{"compound": "Sb_2/NiAl(110) (clean surface)", "system": "most stable isomer lying flat on the surface", "method": "r2SCAN+rVV10", "shortest Sb-Sb distance in the cluster [angstrom]": 3.11, "shortest adsorbate–Ni(surface) distance [angstrom]": 2.54, "net Bader charge of the cluster [e]": -0.78, "Hirshfeld net spin population N↑ − N↓ of the cluster [μB]": 0.0, "binding energy of the cluster to the surface, relative to the free cluster in the same frozen geometry (positive if bound) [eV]": 5.83}
{"compound": "Ti3SiC2", "space_group": "P63/mmc", "system": "vacancy-mediated Zn diffusion, substitutional on the Si site, paired with V_Si", "method": "PBEsol on r2SCAN geometries", "remark": "the same calculation in r2SCAN missed its lab check", "activation energy of diffusion at a fixed vacancy concentration [eV]": 0.86}
{"compound": "single Fe atom on S-deficient freestanding monolayer 1T-HfS2, with a closest pair of S atoms removed from the top and bottom surfaces", "method": "HSE06+rVV10 on r2SCAN+rVV10 geometries", "remark": "not checked against measurements", "barrier to cross the sheet from its landing position [eV]": 1.68}
{"compound": "pristine Au(111)", "system": "ordered monolayer of the sulfonic acid C12H26O3S (R-SO3H → RSO3* + ½ H2, R = dodecyl), Γ = 4.58 molecules nm⁻², 1/cell", "method": "BEEF-vdW on rev-vdW-DF2 geometries", "remark": "this kind of calculation missed its lab check; such changes were mostly too negative; without the herringbone reconstruction", "change in work function after coating (Δφ) [eV]": -1.20}
{"compound": "wurtzite GaN", "space_group": "P63mc", "system": "Ca on Ga's site next to Cd on Ga's site, charge +1, spin 3/2, about C1 symmetry, nucleus: Ga with 4 N at 1.91 to 1.94 Å, 5.45 Å from the atom with the most spin", "method": "DD-PBE0 on HSE06 geometries", "remark": "a state with opposed spins is lower; the ground state is unsure; the isotropic part lacks core polarization", "isotropic hyperfine parameter a(⁶⁹Ga) [MHz]": -30.5, "axial hyperfine coupling constant b of ⁶⁹Ga (with A∥ = a + 2b) [MHz]": -0.41}
{"compound": "α-quartz GeO2", "system": "Ni_{i} center", "method": "HSE06", "remark": "a lower state may be missing; this method missed its lab check", "q_max (stable charge states) [e]": 2, "lowest stable defect charge state [e]": 0.00}
{"compound": "cubic Y2O3", "space_group": "Ia-3", "system": "Bi_{Y} center, charge +1, spin 1/2, on the Y site with 6 O at a mean 2.28 Å, about S6 symmetry, nucleus: O with 1 Bi at 2.26 Å and 3 Y at 2.29 to 2.37 Å, 2.26 Å from the atom with the most spin, mean of 6 alike", "method": "PBEsol on HSE06 geometries", "remark": "this charge is never the stable one", "¹⁷O Fermi contact term [MHz]": -30.1, "¹⁷O dipolar hyperfine coupling T (A∥ = a_iso + 2T) [MHz]": -17.4, "oxygen-17 quadrupole coupling constant (QCC) [MHz]": -3.94, "spin-up minus spin-down electron count in the atom's Voronoi cell [electrons]": 0.117}
{"compound": "monoclinic HfO2", "space_group": "P21/c", "system": "W_{Hf}-Sn_{Hf} pair, charge 0, spin 1, about C1 symmetry, nucleus: Hf with 7 O at 2.05 to 2.24 Å, 3.56 Å from the atom with the most spin, mean of 2 alike", "method": "DD-PBE0 on HSE06 geometries", "remark": "hardly checked against measurements for such a metal; the isotropic part lacks core polarization", "isotropic hyperfine coupling constant of ¹⁷⁷Hf [MHz]": 4.93, "¹⁷⁷Hf anisotropic hyperfine parameter b (A∥ = a + 2b) [MHz]": 0.23}
{"compound": "tantalum nitride (Ta5N6)", "space_group": "P63/mcm", "system": "Ni_{i} center", "method": "optB86b-vdW on r2SCAN geometries", "remark": "not checked against measurements", "dissolution energy of Ni, referenced to bulk Ni [eV]": 2.28}
{"compound": "wet-etch step in which H3PO4 in water breaks the Si-O bond of the SiO2 cluster model Si(OSiH3)(OH)2-OSiH3", "system": "4 added explicit waters, c(etchant) = 1 mol/L, along the associative path", "method": "PBE0-D3(BJ)/SMD//B3LYP-D4", "remark": "this method missed its lab check", "free energy of the pre-reaction complex with respect to the isolated reactants at 25 °C [kJ/mol]": 10.6, "ΔG of TS1 for Si-O bond formation at 25 °C with respect to the separate reactants [kJ/mol]": 54.7, "relative Gibbs energy of intermediate 1 (adduct, 25 °C, separated reactants = 0) [kJ/mol]": 47.4, "second-intermediate free energy referenced to the free reactants (adduct, 25 °C) [kJ/mol]": 67.3, "relative Gibbs energy of the post-reaction complex (25 °C, separated reactants as zero) [kJ/mol]": 21.7}
{"compound": "H_i near the SiO2/4H-SiC(1-100) interface", "system": "1.7 Å into amorphous SiO2 from interface 1, bonded to 1 O at charge +1 and to 1 O at charge -1, EF at the VBM of 4H-SiC, relative to H2 molecules", "method": "HISS", "remark": "one site in one model; its rebonding leaves an atom further out short of a bond; involves a charge that breaks a bond of the interface's own; the H stays a proton, with its electrons on the stack's own atoms; not checked against measurements", "E^f (q = 0) [eV]": -0.08, "E^f (q = -1) [eV]": 2.36}
{"compound": "the product complex of the gas-phase silylation Cu(iPr-amd) + SiH2Cl2 → Cu(SiHCl2) + HiPr-amd", "system": "singlet; HiPr-amd: N,N'-diisopropylacetamidine, iPr-amd: N,N'-diisopropylacetamidinate", "method": "ωB97X-D3(BJ)", "r(H–N) for the bond made in the reaction [angstrom]": 1.01, "MBO of the H–N bond that forms in the reaction": 0.98}
{"compound": "monoclinic (P21/c) Hf0.5Zr0.5O2 with Al on 6.25% of cation sites and Cl on 3.12% of anion sites", "system": "fully relaxed Hf15Zr15Al2O62Cl2 supercell, one special quasi-random structure", "method": "r²SCAN", "remark": "not checked against measurements", "mean optical dielectric constant": 4.63}
{"compound": "fifth intermediate in the aqueous cleavage of the Si-N bond of Si(NH2)2(OH)-NHSiH3 (a cluster model of silicon nitride) by OH⁻", "system": "4 further explicit waters, etchant at 1 mol/L, associative path; at this point: adduct", "method": "B3LYP-D4/C-PCM", "r(Si–N_leaving) [angstrom]": 2.144}
{"compound": "aqueous-phase oxidative attack of H2SO5 on the Ge–Ge bond of a GeH(GeH3)(OH)-GeH3 cluster representing germanium", "system": "multi-step oxidation pathway, 3 extra explicit waters, 1 mol L⁻¹ pre-associated etchant", "method": "r2SCAN-D4/SMD//B3LYP-D4", "remark": "this method missed its lab check; B3LYP-D4 and ωB97M-V disagree, so the saddle may be misplaced; ωB97M-V's barriers for Ge and SiGe are far above those from measured etch rates", "ΔG‡ at 25 °C (maximum rise in G from the reactants or any prior minimum) [kJ/mol]": 58.0, "log10 of the Eyring rate constant per bond (s⁻¹) at 25 °C and 1 M preassociated etchant": 2.6}
{"compound": "Sb replacing one Se atom in isolated 1L pentagonal PdSe2", "method": "HSE06", "remark": "a hybrid suits the metal reservoir poorly; not checked against measurements", "neutral-defect formation energy with μ_Sb and μ_Se from solid Sb and solid Se [eV]": 0.91}
{"compound": "free-standing β-Ga2O3 (100) slab (C2/m phase) with 6 cation layers", "system": "Miller indices for a 12.2 × 3.0 × 5.8 Å cell, 2×1 supercell, unpassivated, 2 Mg_Ga + 1 V_O per 35 Å² cell, dopants in the subsurface cation layer", "method": "r2SCAN+rVV10", "remark": "not checked against measurements; the k-mesh can miss a band edge", "dopant-side surface ionization potential [eV]": 6.89, "VBM depth below the far-side vacuum level [eV]": 7.34, "electron affinity Eea of the film face nearer the dopant atoms [eV]": 4.21, "χ (surface far from the dopants) [eV]": 4.66, "calculated bandgap (counting any surface states) [eV]": 2.68}
{"compound": "an O vacancy near the interface of orthorhombic HfO2(100) on amorphous SiO2", "system": "5.7 Å into the orthorhombic HfO2 from interface 2, at a site bonded to 3 Hf", "method": "HSE06", "remark": "one site in one model; this method missed its lab check", "defect charge transition energy (+1/0) above the valence band edge of orthorhombic HfO2 [eV]": 4.08, "(+1/0) thermodynamic charge transition level referenced to the conduction-band minimum of orthorhombic HfO2, positive downward [eV]": 1.95, "Et − Ev (+1/0), a-SiO2 [eV]": 4.48, "separation between the amorphous SiO2 conduction-band edge and the +1/0 trap level, EC − Et [eV]": 2.99, "defect charge transition energy (0/-2) above the valence band edge of orthorhombic HfO2 [eV]": 5.32, "(0/-2) thermodynamic charge transition level referenced to the conduction-band minimum of orthorhombic HfO2, positive downward [eV]": 0.71}
{"compound": "aqueous Si(OH)3-H + H2O reaction (Si–H cleavage assisted by NH3)", "system": "3 added explicit waters, c(etchant) = 1 mol/L, along the associative path", "method": "PBE0-D3(BJ)/SMD//B3LYP-D4", "remark": "this method missed its lab check", "relative Gibbs energy of the post-reaction complex (25 °C, separated reactants as zero) [kJ/mol]": -57.2}
{"compound": "adsorbed BH2I on Mo(111)", "method": "detailed balance with unit sticking on optB88-vdW//rev-vdW-DF2", "remark": "the same calculation in rev-vdW-DF2 missed its lab check on binding energies; some starts fell apart, so it may be short-lived", "log10 k_des (s⁻¹) at 200 °C": 8.8, "log10 k_des (s⁻¹) at 300 °C": 9.8, "log10 k_des (s⁻¹) at 400 °C": 10.5}
{"compound": "rearranged configuration of clean monoclinic ZrO2(001) after HF adsorption at 8.4 molecules/nm²", "system": "reaction HF(g) → HF(surface, split or whole), periodic surface cell, 1.07 nm² in area", "method": "(RPA+rSE)@PBEsol//r2SCAN+rVV10", "remark": "not checked against measurements; a rebuilt layer, which a real surface needn't reach; rSE may overbind here", "mean differential reaction energy over the range from zero to this coverage [eV]": -1.92}
{"compound": "corundum (Al2O3)", "system": "Be_{Al} center, spin-polarized, total moment 2 μB at charge state +1 and 1 μB at charge state 0", "method": "HSE06", "remark": "from an extrapolated curve; such barriers missed their lab check, and real ones can be far lower", "classical barrier to hole trapping by the defect in charge state 0, from configuration-coordinate curves [eV]": 0.03, "non-radiative hole-capture barrier by Marcus theory, starting from charge state 0 [eV]": 0.03}
{"compound": "dissociation of adsorbed SiH2I2 into adsorbed SiHI2 and H on CO-precovered Co/Si-terminated CoSi(100) (3.4 CO/nm²)", "system": "slab area 1.17 × 10⁻¹⁴ cm² per cell", "method": "rev-vdW-DF2", "remark": "this method missed its lab check on clean surfaces' barriers", "reverse activation barrier from the separately adsorbed products [eV]": 0.25, "Ea,app (from the gas-phase reactant) [eV]": -2.12}
{"compound": "zirconium boride (ZrB2)", "space_group": "P6/mmm", "system": "vacancy-mediated Zn diffusion, substitutional on the Zr site, paired with V_Zr", "method": "PBEsol on r2SCAN geometries", "remark": "not checked against measurements; may not be converged with the cell's size", "solute–vacancy binding enthalpy at 0 K (positive when the pair is bound) [eV]": -0.15}
{"compound": "amorphous InGaZnO4 generated with a cooling rate of 3 K/ps", "system": "O atom (neighbours Ga at 1.77 Å (which has 4 O), Zn at 1.94 Å (4 O), In at 2.15 Å (5 O); 1.8 Å from the defect) at an O vacancy (charge +2; the missing O was bonded to 1 In, 1 Ga and 1 Zn; nearest metals Ga at 2.2 Å, In at 2.3 Å, Zn at 2.3 Å, Zn at 2.7 Å and Zn at 3.2 Å)", "method": "r2SCAN with a full core hole", "remark": "such values missed their lab check; a learned potential made the glass", "oxygen K-edge absorption threshold shift ΔE relative to the same atom in the absence of the defect [eV]": -0.10, "E_centroid(with defect) − E_centroid(without defect) for the same atom's O K-edge absorption [eV]": 0.24}
{"compound": "W(110), with half a layer of O in threefold hollows (2×1)", "system": "surface W atom (bonded to H, O and 10 W, and to O of the adsorbate; 1.1 Å below the adsorbate-free surface's top heavy atom) beside the adsorbed product of the step MeOH → OMe* + H* (MeOH dissociates at a bond to H), coverage 0.88 per nm²", "method": "r2SCAN+rVV10", "remark": "the product may have lower forms", "W–H bond length [angstrom]": 1.84, "W–O bond length [angstrom]": 2.10, "smallest bond length d(W–W) [angstrom]": 2.66, "largest bond length d(W–W) [angstrom]": 3.26, "substrate–adsorbate bond distance d(W–O) [angstrom]": 2.25}
{"compound": "single Si vacancy in the near-interface region of Si3N4 on (111)-oriented Si", "system": "0.7 Å deep in the Si from interface 1, site with 1 N and 3 Si bonds", "method": "HISS", "remark": "one site in one model; a nearby site is lower; a lower state of another sort isn't counted; the same calculation in HSE06 missed its lab check", "thermodynamic transition level ε(0/-1) relative to the Si valence band maximum [eV]": 1.00}
{"compound": "amorphous In-Ga-O with In:Ga = 2:1", "system": "12 non-hydroxyl O atoms (those within 4 Å of the defect) at interstitial H (charge +1; as a hydroxyl; nearest metals In at 2.5 Å, In at 2.5 Å, In at 2.6 Å, In at 2.9 Å and Ga at 3.0 Å)", "method": "r²SCAN", "remark": "not checked against measurements; a learned potential made the glass; without the cell's charged background, about 0.2 eV higher per unit of positive charge", "initial-state contribution to the mean oxygen 1s binding-energy shift from the same atoms in the absence of the defect [eV]": 0.07}
{"compound": "InGaZnO4 (R3m) with La on 6.25% of the Ga sites (7.7×10²⁰ cm⁻³)", "system": "crystal with Ga and Zn in separate layers, periodic array of neutral dopants, at the undoped r2SCAN lattice, no spin-orbit coupling", "method": "TASK on r2SCAN geometries", "remark": "not checked against measurements", "electron–dopant scattering potential (rms matrix element × cell volume) for states 0.60 Å⁻¹ apart and 1.09 eV from the band edge [eV Å³]": 54}
{"compound": "anatase TiO2 with 1 Sb for Ti and 1 N for O in 16 formula units", "system": "lowest arrangement found, stress-free, space group Pm, the ideal anatase cell's axes a ≤ b, single domain at 0 K and fixed strain", "method": "PBEsol", "remark": "the same calculation in r2SCAN+rVV10 missed its lab check", "mean static relative permittivity": 47.2, "static relative permittivity along the a axis": 56.5, "static dielectric tensor component εbb": 57.5, "static dielectric tensor component εcc": 27.7}
{"compound": "yttrium cobalt silicide (YCoSi2)", "space_group": "Cmcm", "method": "r2SCAN + Boltzmann transport", "remark": "this method missed its lab check", "electrical resistivity due to phonon scattering at 373 K, current along a [μΩ-cm]": 26.8, "b-axis phonon-limited resistivity at 373 K [μΩ-cm]": 94.1, "electron-phonon resistivity at 373 K along [001] [μΩ-cm]": 20.4, "average electrical resistivity over crystal directions at 373 K, phonon scattering only [μΩ-cm]": 30.9}
{"compound": "aqueous conversion of [Ce(C7H5O2)(H2O)7]²⁺ (capped square antiprismatic, doublet, ligand bound by 2 carboxyl O) to [Ce(C7H5O2)(H2O)8]²⁺ (tricapped trigonal prismatic, doublet, ligand bound by 1 carboxyl O)", "system": "balanced by liquid water; ligand, in any protonation state: benzoate", "method": "ωB97M-V/SMD//B3LYP-D4 with no outer waters", "remark": "not checked against measurements", "ΔG°(25 °C) [kJ/mol]": 6.7}